| Formula | Space group | Case | Functional | Remark | Result |
|---|---|---|---|---|---|
| In3GaSb4 | No. 215 | In 3d5/2 core level | HSE06 | - | core-level binding energy referenced to the VBM 441.51 eV |
| ZrGe2 | Cmcm | at 600 K | r²SCAN | metallic, and in good metals electrons carry most of the heat; by r2SCAN, their part is 27 W/(m K) at 300 K; the lattice part leaves out scattering by electrons, so may be too high | phonon thermal conductivity 6.9 W/mK; κ_lat without phonon-isotope scattering 7.3 W/mK; lattice thermal conductivity including grain-boundary scattering (100 nm grains) 5.6 W/mK; lattice contribution to the thermal diffusivity 3.1 mm²/s; isochoric heat capacity per unit volume 2.24 MJ/(m³ K); heat-capacity-weighted anharmonic linewidth (% of frequency) 1.4 |